First-principles data

[r²SCAN] GaHf2As3 (No. 115): permittivity at 633 nm (ε1) = 7.0, permittivity at 633 nm (ε2) = 12
[r²SCAN] SnCaLiN (No. 107): permittivity at 633 nm (ε1) = -0.25, permittivity at 633 nm (ε2) = 2.9
[r²SCAN] Sn2Zr6O (No. 128): permittivity at 633 nm (ε1) = -1.7, permittivity at 633 nm (ε2) = 16
[r²SCAN] ScPtGaAl (Cmc21): permittivity at 633 nm (ε1) = -2.1, permittivity at 633 nm (ε2) = 21